r2SCAN run on BiCuHf2 in P21/m, #11 finished: reflectance at 450 nm = 44 %, reflectance at 550 nm = 44 %, reflectance at 633 nm = 46 %, reflectance at 650 nm = 45 %
r²SCAN+rVV10 run on RbLiSnCl4 in P21/m finished: electron effective mass = 2.20 m0
r2SCAN run on zirconyl sulphate in C2/c, #15 finished: electron effective mass along a = 1.0 m0, electron mass parallel to the b-axis = 36 m0
r2SCAN run on SrLi2SbH in Cmcm, #63 finished: electron effective mass = 0.60 m0
r2SCAN run on TiGdNaO4 in Pbcm, #57 finished: hydrostatic pressure coefficient of the energy gap = 24.5 meV/GPa, calculated hydrostatic deformation potential of the gap (dE_g/dlnV) = -2.89 eV, calculated dE_g^dir/d ln V = -2.89 eV, d ln M/d ln V = 0.01, K = 118 GPa
r²SCAN+rVV10 run on AuNa2AsI6 in R3, #146 finished: V_zz at the As nucleus = -0.82 ×10²¹ V/m², η_Q(As) = 0.00, magnitude of e²qQ/h at the As site = 6.15 MHz, highest ν_NQR(As) = 3.08 MHz
r²SCAN+rVV10 run on NbZrTe3 in C2/m, #12 finished: C11 = 157 GPa, C12 = 50.5 GPa, C13 = 40.6 GPa, C22 = 145 GPa, C23 = 49.6 GPa, C33 = 137 GPa
r²SCAN+rVV10 run on Y2CBr2 in P-3m1, #164 finished: electron effective mass = 0.52 m0